{"formula": "Ca2Au3Ga2", "sg": "Cmcm", "case": "wavelength: 555, thickness: 200", "xc": "PBEsol, for the best-conducting or the mean polarisation", "remark": "above a zero of ε1 at 2.26 eV that is too damped to count", "lowest plasmon energy for the electric field along the most conductive direction or averaged over directions [eV]": 11.87}
{"formula": "Cu2ZnSiSe2S2", "sg": "Pc", "case": "temperature: 300", "xc": "Boltzmann equation in the hybrid HSE06", "HSE06 lattice thermal conductivity κ_lat at room temperature, averaged over x, y and z [W m-1 K-1]": 4.19, "lattice contribution to the thermal conductivity at room temperature, minimized over direction (Boltzmann equation, HSE06 hybrid functional) [W m-1 K-1]": 4.06, "lattice thermal conductivity anisotropy ratio κ_max/κ_min at room temperature (BTE, HSE06)": 1.06, "average phonon broadening relative to mode frequency at room temperature from the BTE with the HSE06 hybrid functional [%]": 3.24, "fractional contribution of the wave-like channel to κ_ph at room temperature (BTE, HSE06 force constants) [%]": 3.24}
{"formula": "HfTaRe2", "sg": "Fm-3m", "xc": "DFT-r2SCAN", "intermediate-to-maximum principal plasma frequency ratio": 1, "integrated solar absorptance A_sol of an optically flat surface [%]": 43, "T_vis (daylight, 200 nm thick film) [%]": 0.00, "−ε_1/ε_2 at 555 nm": 0.00, "reflectance (555 nm) [%]": 46, "reflectance difference between polarizations at 555 nm [points]": 0}
{"formula": "La2Ir2Sn", "sg": "C2/c", "xc": "DFT-r2SCAN", "average volume per atom [A^3/atom]": 23.7}
{"formula": "Ba3BiN", "sg": "P63/mmc", "xc": "strained cells' levels (r2SCAN, without spin-orbit coupling)", "hole deformation potential [eV]": 1.5}
{"formula": "Fe2Ni5 (201)", "sg": "C2/c", "xc": "DFT-r2SCAN", "E_vac − E_F [eV]": 4.98}
{"formula": "BaSr2O3", "sg": "P-3m1", "xc": "DFT-r2SCAN", "lattice contribution to the thermal conductivity along a at room temperature (Boltzmann transport, r2SCAN functional) [W m-1 K-1]": 4.23, "r2SCAN lattice thermal conductivity κ_L in the b direction at room temperature from the phonon Boltzmann equation [W m-1 K-1]": 4.23, "phonon thermal conductivity along the c axis at room temperature from r2SCAN Boltzmann transport calculations [W m-1 K-1]": 4.14, "r2SCAN BTE mean free path Λ_50 at 50% thermal conductivity accumulation at room temperature [nm]": 18.7, "mean κ_lat at room temperature with no phonon–isotope scattering (r2SCAN phonon BTE) [W m-1 K-1]": 4.21, "relative weight of four-phonon processes in the scattering of heat-conducting phonons at room temperature (r2SCAN Boltzmann transport) [%]": 10.7}
{"formula": "Cd5SeS4", "sg": "R3m", "xc": "DFT-r2SCAN", "D_calc [g cm⁻³]": 4.90, "ΔE vs. competing phases [meV/atom]": 7, "cohesive energy [eV/atom]": 2.76}
{"formula": "CaZrO3", "sg": "R3c", "xc": "r2SCAN, of the electrons alone, at long wavelengths", "birefringence": 0.040, "index of refraction (n)": 2.034, "measured": "CaZrO3 (orthorhombic perovskite, Pnma): refractive index 2.06 (at 589 nm, greatest principal value)"}
{"formula": "ZnAl2Se4", "sg": "I-4", "xc": "TASK", "calculated energy difference ΔE_g between the smallest direct and fundamental band gaps in TASK [eV]": 0.00}
{"formula": "Ag2HgSnTeS3", "sg": "Cm", "xc": "DFT-r2SCAN", "e-ph coupling parameter for 0.05 doped holes per atom using the r²SCAN functional": 0.201, "logarithmic average phonon frequency ω_log at 0.05 holes per atom in r2SCAN [meV]": 8.8, "r2SCAN-based critical temperature for superconductivity in anisotropic theory under p-type doping of 0.05 holes per atom [K]": 0.0, "SC transition temperature (r2SCAN, hole-doped, 0.05 h⁺/atom) [K]": 0.0}
{"formula": "GeTe3", "sg": "Pmm2", "xc": "HSEsol", "D_calc [g cm⁻³]": 6.51, "ΔE vs. competing phases [meV/atom]": 106}
{"formula": "inverse spinel Mg2SnO4 (110)", "sg": "Imma", "xc": "DFT-r2SCAN", "E_vac − E_VBM [eV]": 6.02}
{"formula": "PaSc3Pd12", "sg": "P4/mmm", "xc": "DFT-r2SCAN", "D_calc [g cm⁻³]": 10.56, "ΔE vs. competing phases [meV/atom]": 0, "cohesive energy [eV/atom]": 5.10, "DOS at the Fermi level [per eV per atom]": 0.25}
{"formula": "CuV6O15", "sg": "P1", "xc": "r2SCAN+U", "remark": "the magnetic order is undecided", "maximum on-site magnetic moment [Bohr magnetons]": 0.62, "net magnetization [T]": 0.04, "magnitude of the spin polarisation P at the Fermi energy [%]": 100}
{"formula": "ScRhGa3", "sg": "Pnma", "case": "spin-orbit: if heavy", "xc": "linear response in r2SCAN", "electron-phonon coupling constant λ": 0.49}
{"formula": "cubic BAs", "sg": "F-43m", "case": "(110) surface", "xc": "DFT-r2SCAN", "E_vac − E_VBM [eV]": 5.28}
{"formula": "BiInS", "sg": "C2/m", "xc": "the Bethe-Salpeter equation for an X-ray absorption spectrum (on r2SCAN's bands)", "BSE-calculated cross-section σ at the first peak of the sulfur K-edge NEXAFS spectrum [Mb]": 0.28}
{"formula": "VS4I", "sg": "P-1", "xc": "r2SCAN+rVV10", "incompressibility [GPa]": 18}
{"formula": "Sc4In2O", "sg": "I4/mmm", "xc": "DFT-r2SCAN", "average volume per atom [A^3/atom]": 20.5}
{"formula": "A15 Mo3Ga", "sg": "Pm-3n", "xc": "r2SCAN, from the Fermi surface", "average plasma frequency [eV]": 4.33}
{"formula": "La3CSb (112)", "sg": "Cmcm", "xc": "DFT-r2SCAN", "surface energy γ [J/m2]": 0.67}
{"formula": "Hf5Sb3N", "sg": "P63/mcm", "xc": "DFT-r2SCAN", "E_form [eV/atom]": -0.80}
{"formula": "AgCuZnSnSe4", "sg": "I-4", "xc": "HSE06+D3", "magnetic moment per atom [μB/atom]": 0.00}